Computed values

Within r2SCAN+rVV10, a suspended 6-cation-layer-thick TiO2 membrane cut parallel to the (101) plane of anatase (I41/amd) (2×1 cell, bare, doped with 2 Dy for Ti and 1 O vacancy per 39 Å² cell, dopants in the second cation layer) (remark: not checked against measurements) is found to have a mean effective coordination number of Dy of 5.55, a mean bond length of Dy of 2.252 Å, a mean Bader charge of Dy of 2.15 e, a shortest distance from Dy to Dy of 3.48 Å, a shortest distance from Dy to O vacancy of 0.75 Å and a mean change in the bond vectors far from the dopants of 0.04 Å.